Calculated properties

diffusion of the pair of substitutional Ni and a vacancy on Si sites along the (114)[1-10] symmetric tilt grain boundary in C11b MoSi2 was studied in GGA-PBEsol (remark: not checked against measurements; may be too low, as the bulk's cell is small), where its migration barrier in the easiest direction minus the bulk's, plus the segregation energy equals -4.03 eV. diffusion of the Ti self-interstitial along the coincidence interface of C54 TiSi2(001) with bcc Ta(110) (matched at 6:15 surface cells, rotated by 10.7°, Ta strained by 1.6% and 0.2%, with a the shortest axis and c the longest) was studied in RPBE (remark: the same calculation in r2SCAN missed its lab check; an idealized interface; a path might leave an antisite behind), where its migration barrier in the easiest direction minus the bulk's, plus the segregation energy equals -1.38 eV. Within RPBE, interstitial O diffusion along the Σ3 (112)[1-10] symmetric tilt boundary of CsCl-type RhAl (remark: not checked against measurements) is found to have a migration barrier in the easiest direction minus the bulk's, plus the segregation energy of -0.53 eV. Within r²SCAN, Al SIA diffusion along the Σ3(112)[1-10] STGB of CsCl-type IrAl (remark: not checked against measurements; a path might leave an antisite behind; may depend on the cell's width) is found to have a migration barrier in the easiest direction minus the bulk's, plus the segregation energy of -2.56 eV.